First-principles data

optB88-vdW gives hexagonal rhenium diboride (ReB2) in P63/mmc (at 8 GPa) an average DOS within approximately ±0.4 eV of the Fermi level of 0.355 states/eV per atom.
LAK gives orthorhombic V2Se5 in Pmmn an average DOS within approximately ±0.4 eV of the Fermi level of 0.503 states/eV per atom, a spin polarization near EF of 53.56 % and a largest on-site spin moment of 1.339 Bohr magnetons.
DFT (PBE) gives tetragonal Fe2PtNi9 in P4/mmm (+3% biaxial strain in the (001) plane, other dimensions held) an average DOS within approximately ±0.4 eV of the Fermi level of 1.097 states/eV per atom, a spin polarization near EF of -55.26 % and a largest on-site spin moment of 2.892 Bohr magnetons.
DFT (r2SCAN) gives Co2RhNiP2 in P-62m (+1% uniaxial strain along [0001]) (remark: doubtful) an average DOS within approximately ±0.4 eV of the Fermi level of 0.596 states/eV per atom and a spin polarization near EF of -58.45 %.
DFT (LDA) gives TiCo2PdSi8 in P4/mmm an average DOS within approximately ±0.4 eV of the Fermi level of 0.333 states/eV per atom.
BLYP gives monoclinic Pt3Ni5Ge3Si5 in Pm (+1% biaxial strain in the (001) plane) an average DOS within approximately ±0.4 eV of the Fermi level of 0.294 states/eV per atom.
DFT (PBEsol) gives orthorhombic Hf2ZrVO8 in Cmmm an average DOS within approximately ±0.4 eV of the Fermi level of 0.309 states/eV per atom, a spin polarization near EF of 98.56 % and a largest on-site spin moment of 0.976 Bohr magnetons.
r²SCAN+rVV10 predicts that orthorhombic TaMo3S8 in Imm2 (+1% uniaxial strain along [010]) has an average DOS within approximately ±0.4 eV of the Fermi level of 0.217 states/eV per atom.